1. C dangling bond (backed by three Si, a C adatom over a second-layer C) with added H near the interface of nitrided SiO2 on the polar faces of 4H-SiC, 0.4 Å into the amorphous SiO2 from interface 1, the Si face, (0001), of 4H-SiC against nitrided SiO2: HSE06 (remark: one site in one model; a lower structure may be missing; the defect moves or rebonds away from this site; this method missed its lab check) transition level above valence band of 4H-SiC (+1/0) 0.20 eV
2. C interstitial near the Al2O3/4H-SiC(0001) interface, 0.5 Å into the amorphous Al2O3 from interface 2, the C face, (000-1), of 4H-SiC against Al2O3, bonded to 1 C + 3 Si at charge +2, bonded to 2 Al + 1 C + 1 Si at charge -4: HISS (remark: one site in one model; includes a wider rearrangement of the stack; involves a charge that breaks a bond of the interface's own; not converged with the cell's size; the same calculation in HSE06 missed its lab check) transition level above valence band of 4H-SiC (0/-2) 1.84 eV